DFT results

orthorhombic BaLuAgSe₃ (space group #63) was studied in r²SCAN+D3(BJ), where its hole conductivity effective mass (directional harmonic mean) equals 0.441 m_0.

Mg2In2S2Se3 (space group P-3m1) was studied in DFT-LDA, where its hole conductivity effective mass (directional harmonic mean) equals 0.466 m_0.

orthorhombic CsRbPb₂I₆ (space group #31) was studied in DFT (PBEsol), where its hole conductivity effective mass (directional harmonic mean) equals 0.757 m_0, its Hill-averaged shear modulus GH equals 6.38 GPa, its Young's modulus E in the Hill approximation equals 16.52 GPa, its maximum zone-centre phonon frequency ω_max of the modelled cell equals 117.2 cm⁻¹, its excess enthalpy over a mechanical mixture of Pnma CsPbI₃ and Pnma RbPbI₃ equals -0.228 meV/atom and its Poisson's ratio (Hill) equals 0.295.

monoclinic HfSnGe₂O₈ (space group #10) was studied in r2SCAN meta-GGA, where its hole conductivity effective mass (directional harmonic mean) equals 1.540 m_0.

tetragonal SiGeS₄ (space group #88) was studied in r²SCAN+D3(BJ), where its hole conductivity effective mass (directional harmonic mean) equals 0.939 m_0, its maximum zone-centre phonon frequency ω_max of the modelled cell equals 595.5 cm⁻¹ and its excess enthalpy over a mechanical mixture of P42/nmc GeS₂ and P42/nmc SiS₂ equals -4.088 meV/atom.

Within vdW-DF2, orthorhombic SrPdH₄ (space group #71) is found to have a hole conductivity effective mass (directional harmonic mean) of 0.840 m_0, a Hill-averaged shear modulus GH of 10.86 GPa, a Young's modulus E in the Hill approximation of 29.63 GPa, a Poisson's ratio (Hill) of 0.364 and a longitudinal sound velocity vl (polycrystalline) of 3.500 km s⁻¹.

monoclinic Pb₃SnTe₄ (space group #12) was studied in DFT (PBEsol) (remark: doubtful), where its hole conductivity effective mass (directional harmonic mean) equals 0.083 m_0.

Within r²SCAN+D3(BJ), monoclinic AsSeBr (space group #11) is found to have a hole conductivity effective mass (directional harmonic mean) of 1.142 m_0.

trigonal NaRhS₂ (space group #164) was studied in DFT (PBEsol), where its hole conductivity effective mass (directional harmonic mean) equals 1.288 m_0, its Hill-averaged shear modulus GH equals 37.21 GPa, its Young's modulus E in the Hill approximation equals 95.54 GPa, its stiffness matrix element C11 equals 153.6 GPa and its stiffness matrix element C12 equals 57.23 GPa.

monoclinic La₂Sn₂S₃OCl₂ (space group #6) was studied in DFT (PBEsol), where its hole conductivity effective mass (directional harmonic mean) equals 1.372 m_0.

Within r2SCAN meta-GGA, tetragonal Na₂TlSbSe₄ (space group #121) (remark: doubtful) is found to have a hole conductivity effective mass (directional harmonic mean) of 1.284 m_0.

hexagonal CuCNO (space group #186) was studied in WC (remark: doubtful), where its hole conductivity effective mass (directional harmonic mean) equals 2.133 m_0.

orthorhombic Mg₃HfZr₂Ir₃In₃ (space group #44) was studied in HLE17 (remark: doubtful), where its hole conductivity effective mass (directional harmonic mean) equals 0.611 m_0.

Within DFT (PBEsol), tetragonal Rb₂Ca₂SbBi (space group #99) (remark: doubtful) is found to have a hole conductivity effective mass (directional harmonic mean) of 2.741 m_0.

YGa4AlP6 (space group P3m1) was studied in DFT-LDA, where its hole conductivity effective mass (directional harmonic mean) equals 0.344 m_0.

Within DFT-LDA, rhombohedral Cd₃HgS₃Se (space group #160) is found to have a hole conductivity effective mass (directional harmonic mean) of 0.113 m_0, a Hill-averaged shear modulus GH of 17.23 GPa, a Young's modulus E in the Hill approximation of 47.33 GPa, a stiffness matrix element C11 of 91.07 GPa and a stiffness matrix element C12 of 50.93 GPa.

monoclinic KRbAl₂Se₄ (space group #6) was studied in DFT (PBEsol), where its hole conductivity effective mass (directional harmonic mean) equals 1.656 m_0.

trigonal BaInP (space group #156) was studied in DFT (PBEsol), where its hole conductivity effective mass (directional harmonic mean) equals 0.345 m_0, its Hill-averaged shear modulus GH equals 22.00 GPa, its Young's modulus E in the Hill approximation equals 55.35 GPa, its stiffness matrix element C11 equals 72.63 GPa and its stiffness matrix element C12 equals 18.95 GPa.

trigonal TlMgYCl₆ (space group #149) was studied in r²SCAN+SOC, where its hole conductivity effective mass (directional harmonic mean) equals 0.830 m_0.

Within SCAN, hexagonal NaBeAs (space group #187) is found to have a hole conductivity effective mass (directional harmonic mean) of 0.537 m_0 and an energy difference ΔE with respect to the P63/mmc phase of 22.62 meV/atom.

orthorhombic BaSrPb₂Sb₂O (space group #44) was studied in r2SCAN meta-GGA, where its hole conductivity effective mass (directional harmonic mean) equals 0.311 m_0 and its maximum zone-centre phonon frequency ω_max of the modelled cell equals 292.1 cm⁻¹.

tetragonal Cs₂AuI (space group #123) was studied in DFT-LDA, where its hole conductivity effective mass (directional harmonic mean) equals 0.359 m_0.

cubic NbIrSn (space group #216) was studied in v2-sregTM (remark: doubtful), where its hole conductivity effective mass (directional harmonic mean) equals 0.413 m_0.

Within DFT-LDA, monoclinic CaS₂ (calcium disulphide) (space group #15) is found to have a hole conductivity effective mass (directional harmonic mean) of 0.966 m_0.

tetragonal Li₂BaGeO₄ (space group #121) was studied in DFT (PBEsol) (remark: doubtful), where its hole conductivity effective mass (directional harmonic mean) equals 1.163 m_0.

Within MGGAC, Mg2SeTe (space group P4/mmm) (remark: doubtful) is found to have a hole conductivity effective mass (directional harmonic mean) of 0.466 m_0.

Within vdW-DF2, SrGa4S7 (space group C2/c) (remark: doubtful) is found to have a hole conductivity effective mass (directional harmonic mean) of 1.592 m_0.

Within r2SCAN meta-GGA, monoclinic MgBeZn₄Se₂Te₄ (space group #8) (remark: doubtful) is found to have a hole conductivity effective mass (directional harmonic mean) of 0.321 m_0.

tetragonal NaLiS (space group #131) was studied in DFT (PBEsol) (remark: doubtful), where its hole conductivity effective mass (directional harmonic mean) equals 0.873 m_0.

Within r2SCAN meta-GGA, rhombohedral Mg₂Be₃STe₄ (space group #160) is found to have a hole conductivity effective mass (directional harmonic mean) of 0.473 m_0.

tetragonal SrIn₂S₄ (strontium thioindate) (space group #97) was studied in rev-vdW-DF2, where its hole conductivity effective mass (directional harmonic mean) equals 0.875 m_0.

AgCN (space group P6mm) was studied in PBEsol+D3(BJ), where its hole conductivity effective mass (directional harmonic mean) equals 1.242 m_0.